First-principles data

When the complex formed by a N interstitial and a Si dopant on an Al site in wurtzite AlN in #186 (charge -1, spin 1/2, about C1 symmetry, nucleus: Al with 4 N at 1.89 to 1.93 Å, 2.7 Å from the atom with the most spin) is calculated with r2SCAN on HSE06 geometries (remark: this charge is never the stable one), the e²qQ/h of ²⁷Al is -1.83 MHz and the net spin within the atom's Voronoi cell is 0.085 electrons.
When F on O's site next to interstitial H in theta-Al2O3 in C2/m (charge -1, spin 1/2, on the O site with 3 Al at a mean 1.83 Å, about C1 symmetry, nucleus: Al with 3 O at 1.76 to 1.80 Å and 1 F at 1.93 Å, with the most spin) is calculated with r2SCAN on HSE06 geometries (remark: this charge is never the stable one), the e²qQ/h of ²⁷Al is 11.6 MHz and the net spin within the atom's Voronoi cell is 0.327 electrons.